First-principles data

| Crystal | System | Theory | Result |
|---|---|---|---|
| CuAu-ordered GaAlAs2 | Au_Al, ordered alloy | DFT-r2SCAN | r_min(Au–As), charge state q = 0 2.49 Å; off-center displacement of Au (charge state 0) 0.10 Å; r_min(Au–As), charge state q = -1 2.50 Å; off-center displacement of Au (charge state -1) 0.05 Å; r_min(Au–As), charge state q = -2 2.50 Å; off-center displacement of Au (charge state -2) 0.03 Å |
| indium arsenide | Au_i | DD-RSH-CAM | r_min(Au–As), charge state q = +1 2.61 Å |
| aluminum arsenide | Au_Al | DFT-HSE06 | r_min(Au–As), charge state q = -2 2.47 Å; off-center displacement of Au (charge state -2) 0.15 Å |